{"compound": "Ba4MgTa10O30", "space_group": "Imm2, #44", "method": "r2SCAN meta-GGA", "minimum tantalum–oxygen bond distance d_min [Å]": 1.90, "minimum magnesium–oxygen bond distance d_min [Å]": 2.13, "minimum barium–oxygen bond distance d_min [Å]": 2.67}
{"compound": "K2SrCuCl5", "space_group": "Cmc21", "method": "r2SCAN+rVV10", "minimum copper–chlorine bond distance d_min [Å]": 2.27, "minimum strontium–chlorine bond distance d_min [Å]": 2.82, "minimum potassium–chlorine bond distance d_min [Å]": 3.09}
{"compound": "Hf6CuSn2", "space_group": "P-62m", "method": "r2SCAN meta-GGA", "minimum hafnium–copper bond distance d_min [Å]": 2.63, "minimum hafnium–tin bond distance d_min [Å]": 2.98}
{"compound": "PrH2I", "space_group": "R-3m", "method": "r2SCAN+rVV10", "minimum praseodymium–hydrogen bond distance d_min [Å]": 2.34, "minimum praseodymium–iodine bond distance d_min [Å]": 3.22}
{"compound": "Sr2In2Sn", "space_group": "C2/m, #12", "method": "r2SCAN meta-GGA", "first-neighbor distance r(In–In) [Å]": 2.80, "minimum indium–tin bond distance d_min [Å]": 2.86, "minimum strontium–tin bond distance d_min [Å]": 3.41, "minimum strontium–indium bond distance d_min [Å]": 3.45}
{"compound": "C10H20CuN2O6", "space_group": "P21/c, #14", "method": "r2SCAN+rVV10", "minimum hydrogen–oxygen bond distance d_min [Å]": 0.99, "minimum nitrogen–hydrogen bond distance d_min [Å]": 1.02, "minimum hydrogen–carbon bond distance d_min [Å]": 1.09, "minimum carbon–oxygen bond distance d_min [Å]": 1.25, "minimum nitrogen–copper bond distance d_min [Å]": 1.97}
{"compound": "C22H14Br2F4N6O2Zn", "space_group": "C2, #5", "method": "r2SCAN+rVV10", "minimum nitrogen–hydrogen bond distance d_min [Å]": 1.02, "minimum carbon–hydrogen bond distance d_min [Å]": 1.08, "minimum carbon–oxygen bond distance d_min [Å]": 1.22, "minimum carbon–nitrogen bond distance d_min [Å]": 1.32, "minimum carbon–fluorine bond distance d_min [Å]": 1.35, "minimum zinc–nitrogen bond distance d_min [Å]": 2.06}
{"compound": "VSi2 (vanadium disilicide)", "space_group": "I4/mmm, #139", "method": "r2SCAN meta-GGA", "minimum vanadium–silicon bond distance d_min [Å]": 2.55}
{"compound": "ZnTi2Sn2O7", "space_group": "C2/c", "method": "r2SCAN+rVV10", "minimum titanium–oxygen bond distance d_min [Å]": 1.78, "minimum zinc–oxygen bond distance d_min [Å]": 1.94, "minimum tin–oxygen bond distance d_min [Å]": 2.06}
{"compound": "Ca3AgSn", "space_group": "Cmcm, #63", "method": "r2SCAN meta-GGA", "minimum calcium–silver bond distance d_min [Å]": 3.18, "minimum calcium–tin bond distance d_min [Å]": 3.22}
{"compound": "W8Ru", "space_group": "I4/mmm, #139", "method": "r2SCAN meta-GGA", "first-neighbor distance r(W–W) [Å]": 2.70, "minimum tungsten–ruthenium bond distance d_min [Å]": 2.75}
{"compound": "CoRh4CuGa2", "space_group": "P4/mmm", "method": "r2SCAN meta-GGA", "minimum cobalt–rhodium bond distance d_min [Å]": 2.57, "minimum rhodium–gallium bond distance d_min [Å]": 2.57, "minimum rhodium–copper bond distance d_min [Å]": 2.58}
{"compound": "Li5Cr2V3O10", "space_group": "P-1, #2", "method": "r2SCAN+U", "minimum vanadium–oxygen bond distance d_min [Å]": 1.92, "minimum chromium–oxygen bond distance d_min [Å]": 1.94, "minimum lithium–oxygen bond distance d_min [Å]": 1.98}
{"compound": "ScZrMnNi3", "space_group": "R3m", "method": "r2SCAN meta-GGA", "minimum manganese–nickel bond distance d_min [Å]": 2.45, "minimum scandium–nickel bond distance d_min [Å]": 2.86, "minimum zirconium–nickel bond distance d_min [Å]": 2.87}
{"compound": "ScZrIrPt", "space_group": "F-43m, #216", "method": "r2SCAN meta-GGA", "minimum scandium–iridium bond distance d_min [Å]": 2.85, "minimum scandium–platinum bond distance d_min [Å]": 2.85, "minimum zirconium–iridium bond distance d_min [Å]": 2.85}
{"compound": "Pd4Cu2Ag", "space_group": "R-3m, #166", "method": "r2SCAN meta-GGA", "minimum palladium–copper bond distance d_min [Å]": 2.61, "first-neighbor distance r(Ag–Ag) [Å]": 2.75}
{"compound": "TiVZn6", "space_group": "P4/mmm, #123", "method": "r2SCAN meta-GGA", "minimum vanadium–zinc bond distance d_min [Å]": 2.71, "first-neighbor distance r(Zn–Zn) [Å]": 2.71, "minimum titanium–zinc bond distance d_min [Å]": 2.73}
{"compound": "BiSc5Te4", "space_group": "Immm", "method": "r2SCAN+rVV10", "minimum scandium–tellurium bond distance d_min [Å]": 2.93, "minimum bismuth–scandium bond distance d_min [Å]": 2.94}
{"compound": "Gd6FeBi2", "space_group": "P-62m, #189", "method": "r2SCAN+rVV10", "minimum gadolinium–iron bond distance d_min [Å]": 2.89, "minimum gadolinium–bismuth bond distance d_min [Å]": 3.28}
{"compound": "Hf4MnIn", "space_group": "C2/c, #15", "method": "r2SCAN meta-GGA", "minimum hafnium–manganese bond distance d_min [Å]": 2.66, "minimum hafnium–indium bond distance d_min [Å]": 2.98}
{"compound": "KAgMnBr5", "space_group": "C2/c, #15", "method": "r2SCAN+U+rVV10", "minimum manganese–bromine bond distance d_min [Å]": 2.47, "minimum silver–bromine bond distance d_min [Å]": 2.57, "minimum potassium–bromine bond distance d_min [Å]": 3.27}
{"compound": "MgTiCoRh", "space_group": "F-43m, #216", "method": "r2SCAN meta-GGA", "minimum magnesium–cobalt bond distance d_min [Å]": 2.62, "minimum magnesium–rhodium bond distance d_min [Å]": 2.62, "minimum titanium–cobalt bond distance d_min [Å]": 2.62}
{"compound": "Tl4AtBr3", "space_group": "Cmmm, #65", "method": "r2SCAN+rVV10", "minimum thallium–bromine bond distance d_min [Å]": 3.26, "minimum thallium–astatine bond distance d_min [Å]": 3.46}
{"compound": "Sr2PdTeO6", "space_group": "C2/m", "method": "r2SCAN meta-GGA", "minimum tellurium–oxygen bond distance d_min [Å]": 1.90, "minimum palladium–oxygen bond distance d_min [Å]": 2.02, "minimum strontium–oxygen bond distance d_min [Å]": 2.45}